Calculated properties

formula  system  functional  remark  ALD window start temperature (temperature scan 50 to 400 °C) [°C]
Ru(EtCp)2/O3/H2 thermal ALD process for Ru on Ru(10-11)  doses: 10 Pa for 2 s then 100 Pa for 10 s then 100 Pa for 10 s, with 5 s purges  a mean-field microkinetic model on r²SCAN+rVV10//rev-vdW-DF2 (worse than guessing on published processes)  this model missed its lab check; the model has no sink for the precursor's carbon, so any that stays limits growth; saturation is unsure, as dense layers rebuild the surface  200
thermal-mode ALD Co on Co(0001) (precursor: Co(CO)3(NO), co-reactant: HCHO)  doses: 10 Pa for 2 s then 100 Pa for 10 s, with 5 s purges  a mean-field microkinetic model on RPBE//rev-vdW-DF2 (worse than guessing on published processes)  this model missed its lab check; the model has no sink for the precursor's carbon, so any that stays limits growth; saturation is unsure, as dense layers rebuild the surface; near this end, growth that counts as self-limited may still rise with the dose  275